Simulation summary

amorphous SiO2 surface with OH at an areal density of 4.1 nm⁻², N atom (in C8H20HfN2; bonded to 2 C and Hf; one of 2 alike) of the adsorbed product of the step O-H* + O-Hf(NEt2)3* → (O)2Hf(NEt2)2* + HNEt2 (earlier: Hf(NEt2)4 binds at O-H and loses NEt2 as HNEt2), surface coverage 0.69 nm⁻²
functional: PBEsol ΔSCF on r2SCAN+rVV10 geometries
remark: its lab check passed, but had no case like this; one small patch, and a learned potential made the glass; the surface is metastable, as it has a lower form; the product may have lower forms
core-level N 1s binding energy (from the vacuum level of the adsorbate-free surface, calibrated to one measured line): 402.86 eV

p(2×1)-O/Mo(110) (0.5 ML, threefold hollow), N atom (in C6H18HfN3; bonded to 2 C and Hf, and to Mo of the surface) of reacted Hf(NMe2)4 (split into C6H18HfN3 (on Mo and O) and C2H6N (on Mo)), surface coverage 0.89 nm⁻²
functional: PBEsol ΔSCF on r2SCAN+rVV10 geometries
remark: its lab check passed, but had no case like this; other products may be lower
core-level N 1s binding energy (from the Fermi level, calibrated to one measured line): 398.41 eV

pristine p(2×2)-reconstructed Si(100) with buckled dimers, N atom (bonded to 2 C and Si, and to Si of the surface; one of 2 alike) of intact adsorbed SiH(NMe2)3, surface coverage 0.85 nm⁻²
functional: HSE06 ΔSCF on r2SCAN+rVV10 geometries
remark: its lab check passed, but had no case like this; at best metastable, as a reacted form is lower
core-level N 1s binding energy (from the vacuum level of the adsorbate-free surface, calibrated to one measured line): 406.00 eV

hydroxylated m-HfO2(-111) with terminal and bridging OH coverages of 2.3 and 2.3 nm⁻², N atom (in C6H18N3Zr; bonded to 2 C and Zr, and to Hf of the surface; one of 2 alike) of reacted Zr(NMe2)4 (split into C6H18N3Zr (on Hf and O) and C2H7N (with H from the slab, with no bond to the surface)), surface coverage 0.76 nm⁻²
functional: r2SCAN ΔSCF on r2SCAN+rVV10 geometries
remark: its lab check passed, but had no case like this; other products may be lower
core-level N 1s binding energy (from the vacuum level of the adsorbate-free surface, calibrated to one measured line): 403.02 eV

Ru(0001), with a full layer of H in fcc hollows, N atom (bonded to H, C and N) of intact adsorbed 1,2,4-triazole, coverage 0.99 per nm²
functional: r2SCAN ΔSCF on r2SCAN+rVV10 geometries
remark: its lab check passed, but had no case like this
core-level N 1s binding energy (from the Fermi level, calibrated to one measured line): 401.32 eV

β-Si3N4(0001) with 6.0 NH2 and 6.0 NH per nm², N atom (in BCl2H5HfN3; bonded to H, B and Hf; donating an H bond to N) of the adsorbed product of the step Hf-N-H* + BCl3 → Hf-N-BCl2* + HCl (earlier: HfCl4 binds at N-H and loses Cl as HCl, then NH3 replaces the grafted group's Cl with NH2, releasing HCl (three times)), coverage 0.67 per nm²
functional: PBEsol ΔSCF on r2SCAN+rVV10 geometries
remark: its lab check passed, but had no case like this; the product may have lower forms
core-level N 1s binding energy (from the vacuum level of the adsorbate-free surface, calibrated to one measured line): 400.18 eV
core-level N 1s binding-energy shift (relative to the substrate's own line): -0.37 eV

clean AlN(10-10), surface N atom (bonded to 3 Al, and to Al of the adsorbate; level with the adsorbate-free surface's top heavy atom) beside intact adsorbed AlMe3, surface coverage 1.08 nm⁻²
functional: HSE06 ΔSCF on r2SCAN+rVV10 geometries
remark: its lab check passed, but had no case like this; at best metastable, as a reacted form is lower
core-level N 1s binding energy (from the vacuum level of the adsorbate-free surface, calibrated to one measured line): 401.01 eV
core-level N 1s binding-energy shift (relative to the substrate's own line): -0.11 eV

bare amorphous InGaZnO4, N atom (bonded to 2 C and Sn, and to Zn of the surface) of intact adsorbed Sn(NMe2)4, coverage 0.86 per nm²
functional: HSE06 ΔSCF on r2SCAN+rVV10 geometries
remark: its lab check passed, but had no case like this; one small patch, and a learned potential made the glass
core-level N 1s binding energy (from the vacuum level of the adsorbate-free surface, calibrated to one measured line): 404.80 eV